Calculated properties

non-crystalline In–Ga–Zn oxide with [In]:[Ga]:[Zn] = 2:1:2, In atom (bonded to 6 O at 2.10 to 2.24 Å), quenched structure 5, no defects
functional: LAK on r2SCAN geometries
remark: such values missed their lab check, which had only other elements; a learned potential made the glass
¹¹⁵In NMR quadrupolar coupling parameter C_Q: 133 MHz

amorphous In-Ga-O with In:Ga = 1:2, In atom (bonded to 5 O; 3.84 Å from the defect) at an O vacancy holding one H (charge -1; as H on metal; the missing O was bonded to 3 In and 1 Ga; nearest metals Ga at 1.8 Å, In at 2.2 Å, In at 2.4 Å, In at 2.7 Å and Ga at 2.8 Å)
functional: LAK on r2SCAN geometries
remark: such values missed their lab check, which had only other elements; a learned potential made the glass; metals trap two of the electrons, and in HSE06 such forms are almost never as stable as charge +1; includes a lasting rearrangement of the glass; the sign means little, as η is near 1
¹¹⁵In NMR quadrupolar coupling parameter C_Q: 143 MHz

amorphous In-Zn-O with In:Zn = 5:1, In atom (bonded to 6 O; to 5 O without the defect; 2.74 Å from the defect) at interstitial H (charge -1; as a hydroxyl; nearest metals In at 2.7 Å, In at 2.7 Å, In at 2.9 Å, In at 3.3 Å and In at 3.3 Å)
functional: HSE06 on r2SCAN geometries
remark: such values missed their lab check, which had only other elements; a learned potential made the glass; metals trap two of the electrons, and in HSE06 such forms are almost never as stable as charge +1; includes a lasting rearrangement of the glass
¹¹⁵In NMR quadrupolar coupling parameter C_Q: -284 MHz

non-crystalline In–Ga–Zn oxide with [In]:[Ga]:[Zn] = 2:1:3, In atom (bonded to 5 O; to 6 O without the defect; 2.28 Å from the defect) at an O vacancy with one H 2.6 Å away (charge -1; as H on metal; the missing O was bonded to 3 In and 1 Zn; the metals nearest to the vacant site are In at 1.8 Å, Zn at 2.3 Å, In at 2.3 Å, In at 2.6 Å and Zn at 2.8 Å)
functional: r²SCAN
remark: such values missed their lab check, which had only other elements; a learned potential made the glass; it may ionize in a larger cell; metals trap two of the electrons, and in HSE06 such forms are almost never as stable as charge +1; the sign means little, as η is near 1
¹¹⁵In NMR quadrupolar coupling parameter C_Q: 125 MHz
asymmetry parameter η of the electric field gradient tensor: 0.92

non-crystalline In–Ga–Zn oxide with [In]:[Ga]:[Zn] = 3:2:1, In atom (bonded to 5 O; 2.65 Å from the defect) at interstitial H (charge -1; as a hydroxyl; nearest metals Ga at 2.3 Å, In at 2.5 Å, Ga at 2.5 Å, In at 2.6 Å and In at 2.9 Å)
functional: HSE06 on r2SCAN geometries
remark: such values missed their lab check, which had only other elements; a learned potential made the glass; metals trap two of the electrons, and in HSE06 such forms are almost never as stable as charge +1; includes a lasting rearrangement of the glass
¹¹⁵In NMR quadrupolar coupling parameter C_Q: 168 MHz

non-crystalline In–Ga–Zn oxide with [In]:[Ga]:[Zn] = 2:3:1, In atom (neighbours O at 2.07, 2.09, 2.19, 2.20 and 2.21 Å; nearest metal Ga at 3.22 Å; 1.98 Å from the defect) at an O vacancy (charge +2; the missing O was bonded to 1 In and 2 Ga; nearest metals Ga at 2.0 Å, In at 2.0 Å, Ga at 3.0 Å, Ga at 3.1 Å and Ga at 3.5 Å)
functional: LAK on r2SCAN geometries
remark: such values missed their lab check, which had only other elements; a learned potential made the glass
¹¹⁵In NMR quadrupolar coupling parameter C_Q: 178 MHz
asymmetry parameter η of the electric field gradient tensor: 0.75

amorphous In-Ga oxide (In:Ga = 2:1), In atom (bonded to 5 O; 2.62 Å from the defect) at interstitial H (charge +1; as a hydroxyl; nearest metals In at 2.6 Å, Ga at 2.6 Å, In at 2.7 Å, In at 2.8 Å and In at 3.5 Å)
functional: HSE06 on r2SCAN geometries
remark: such values missed their lab check, which had only other elements; a learned potential made the glass
¹¹⁵In NMR quadrupolar coupling parameter C_Q: 321 MHz

amorphous In-Zn oxide (In:Zn = 1:1), In atom (with a share of the trapped electrons; neighbours O at 2.14, 2.18, 2.25 and 2.38 Å; nearest metal In at 3.00 Å; 1.71 Å from the defect) at an O vacancy with one H 2.2 Å away (charge -1; as H on metal; the missing O was bonded to 2 In and 1 Zn; the metals nearest to the vacant site are Zn at 1.7 Å, In at 1.7 Å, In at 1.9 Å, Zn at 3.1 Å and Zn at 3.5 Å)
functional: LAK on r2SCAN geometries
remark: such values missed their lab check, which had only other elements; a learned potential made the glass; it may ionize in a larger cell; metals trap two of the electrons, and in HSE06 such forms are almost never as stable as charge +1
¹¹⁵In NMR quadrupolar coupling parameter C_Q: -245 MHz
asymmetry parameter η of the electric field gradient tensor: 0.41

glassy In2O3, In atom (bonded to 6 O at 2.09 to 2.37 Å) (the lower in coupling of 2 such), quenched structure 7, no defects
functional: r2SCAN with semicore states
remark: such values missed their lab check, which had only other elements; a learned potential made the glass
¹¹⁵In NMR quadrupolar coupling parameter C_Q: -266 MHz

non-crystalline In–Ga–Zn oxide with [In]:[Ga]:[Zn] = 5:1:6, In atom (bonded to 6 O; 3.70 Å from the defect) at an O vacancy (charge 0; the missing O was bonded to 1 In, 1 Ga and 2 Zn; nearest metals Ga at 1.4 Å, Zn at 1.6 Å, Zn at 1.7 Å, In at 2.7 Å and Zn at 3.3 Å)
functional: r²SCAN
remark: such values missed their lab check, which had only other elements; a learned potential made the glass
¹¹⁵In NMR quadrupolar coupling parameter C_Q: 250 MHz
asymmetry parameter η of the electric field gradient tensor: 0.49

amorphous In-Ga-Zn oxide (In:Ga:Zn = 2:1:1), In atom (bonded to 5 O; to 6 O without the defect; 2.60 Å from the defect) at an O vacancy with one H 3.4 Å away (charge -1; as H on metal; the missing O was bonded to 3 In and 1 Zn; the metals nearest to the vacant site are Ga at 1.6 Å, In at 1.7 Å, In at 2.4 Å, Zn at 3.0 Å and In at 3.6 Å)
functional: HSE06 on r2SCAN geometries
remark: such values missed their lab check, which had only other elements; a learned potential made the glass; metals trap two of the electrons, and in HSE06 such forms are almost never as stable as charge +1; the sign means little, as η is near 1
¹¹⁵In NMR quadrupolar coupling parameter C_Q: -203 MHz

amorphous In-Zn-O with In:Zn = 2:1, In atom (bonded to 5 O at 2.03 to 2.24 Å), quenched structure 6, no defects
functional: LAK on r2SCAN geometries
remark: such values missed their lab check, which had only other elements; a learned potential made the glass
¹¹⁵In NMR quadrupolar coupling parameter C_Q: -267 MHz

non-crystalline In–Ga–Zn oxide with [In]:[Ga]:[Zn] = 1:1:2, In atom (with a share of the trapped electrons; neighbours O at 2.11, 2.12 and 2.39 Å; nearest metal Zn at 2.68 Å; 1.38 Å from the defect) at an O vacancy with one H 4.8 Å away (charge -1; as H on metal; the missing O was bonded to 1 In and 2 Zn; the metals nearest to the vacant site are In at 1.4 Å, Zn at 2.0 Å, Zn at 2.5 Å, Zn at 3.1 Å and Zn at 3.3 Å)
functional: LAK on r2SCAN geometries
remark: such values missed their lab check, which had only other elements; a learned potential made the glass; metals trap two of the electrons, and in HSE06 such forms are almost never as stable as charge +1; the sign means little, as η is near 1
¹¹⁵In NMR quadrupolar coupling parameter C_Q: -387 MHz
asymmetry parameter η of the electric field gradient tensor: 0.98

amorphous In-Ga-Zn oxide (In:Ga:Zn = 3:1:2), In atom (bonded to 5 O and 1 H; to 6 O without the defect; 1.97 Å from the defect) at an O vacancy holding one H (charge +1; as H on metal; the missing O was bonded to 3 In and 1 Ga; nearest metals Ga at 1.9 Å, In at 2.2 Å, In at 2.3 Å, In at 2.7 Å and Zn at 3.0 Å)
functional: LAK on r2SCAN geometries
remark: such values missed their lab check, which had only other elements; a learned potential made the glass
¹¹⁵In NMR quadrupolar coupling parameter C_Q: 218 MHz

amorphous In-Ga oxide (In:Ga = 1:1), In atom (bonded to 5 O; 2.87 Å from the defect) at an O vacancy (charge 0; the missing O was bonded to 2 In and 2 Ga; nearest metals In at 2.0 Å, Ga at 2.0 Å, Ga at 2.4 Å, In at 2.9 Å and In at 3.4 Å)
functional: HSE06 on r2SCAN geometries
remark: such values missed their lab check, which had only other elements; a learned potential made the glass; the sign means little, as η is near 1
¹¹⁵In NMR quadrupolar coupling parameter C_Q: 233 MHz

amorphous In-Ga-Zn oxide (In:Ga:Zn = 10:1:1), In atom (bonded to 6 O; 3.49 Å from the defect) at interstitial H (charge -1; as a hydroxyl; nearest metals In at 2.6 Å, In at 2.6 Å, In at 2.8 Å, In at 2.9 Å and Zn at 2.9 Å)
functional: r²SCAN
remark: such values missed their lab check, which had only other elements; a learned potential made the glass; metals trap two of the electrons, and in HSE06 such forms are almost never as stable as charge +1; includes a lasting rearrangement of the glass; the sign means little, as η is near 1
¹¹⁵In NMR quadrupolar coupling parameter C_Q: -140 MHz
asymmetry parameter η of the electric field gradient tensor: 0.98